Computed values

| formula | symmetry | case | functional | remark | result |
|---|---|---|---|---|---|
| wurtzite AlN | P63mc | Ge on Al's site next to Sc on Al's site, charge +1, atom: Ge with 4 N at 1.85 to 1.89 Å, part of the defect | r2SCAN ΔSCF | such values missed their lab check | core-level Ge 2p binding-energy shift (relative to Ge on Al's site at charge +1) -0.07 eV; initial-state part of the Ge 2p shift (relative to Ge on Al's site at charge +1) -0.05 eV; final-state (screening) part of the Ge 2p shift (relative to Ge on Al's site at charge +1) -0.02 eV |
| SiO2 on Si0.75Ge0.25(001) strained to Si | - | Ge atom (bonded to 4 Si at 2.39 to 2.54 Å; 2.3 Å from the defect's centre; 0.5 Å into the Si0.75Ge0.25 from the interface) at a Ge vacancy (charge -1; spin moment 1 μB; 2.1 Å into the Si0.75Ge0.25 from the interface) in a stack | HSE06 ΔSCF | atoms' shifts narrowly missed their lab check; one small model of the interface; the alloy is an ordered stand-in; the mean of any spin-split line | core-level Ge 2p binding-energy shift (relative to the same atom without the defect) -0.60 eV |
| α-Ge | - | Sb–O defect pair (Sb_Ge–O_i), at the measured lattice, charge +1, atom: Ge with 1 O at 1.79 Å, 2 Ge at 2.41 to 2.42 Å and 1 Sb at 2.60 Å, 1.8 Å from the defect | PBEsol ΔSCF on r2SCAN geometries | such values missed their lab check; one k-point can split like atoms by about 0.3 eV; it made Ge-O's shifts about four times too small | core-level Ge 2p binding-energy shift (relative to the perfect crystal) 0.59 eV |
| quartz-type GeO2 | - | F–vacancy defect pair (F_O–V_Ge), charge -1, atom: Ge with 1 F at 1.72 Å and 3 O at 1.74 to 1.75 Å, 1.7 Å from the defect | HSE06 ΔSCF on r2SCAN geometries | such values missed their lab check | core-level Ge 2p binding-energy shift (relative to the perfect crystal) -0.06 eV |